First-principles data

Q: What does transition-state theory on rev-vdW-DF2//r2SCAN+rVV10 give for the reaction O-H* + Ru(cymene)(chd) → O-Ru(cymene)(chd·H)* (Ru(cymene)(chd) = (1,3-cyclohexadiene)(p-cymene)ruthenium) at a full inhibitor layer of bis(dimethylamino)dimethylsilane (bound by SiMe2(NMe2)2 + H* → SiC4H12N* + C2H7N; 0.7 per nm²) on methylated amorphous SiO2 with 2.8 × 10¹⁴ Si-CH3/cm² and 1.4 × 10¹⁴ OH/cm² (SiOCH model) (1.45 nm² cell, gas at 10 Pa) (remark: not checked against measurements; from a constrained structure, not a true saddle; one patch of a glass that a learned potential made; the slab may have a lower form; with estimated vibrations)?
A: The Arrhenius activation energy of the reaction from the adsorbed state (250 °C) is 1.90 eV, the log10 of the rate constant of the reaction from the adsorbed state in s⁻¹ (250 °C) is -6.5, the log10 of the reverse rate constant in s⁻¹ (250 °C) is -0.3 and the log10 of the forward rate per site in s⁻¹, ignoring the reverse reaction (250 °C) is -15.0.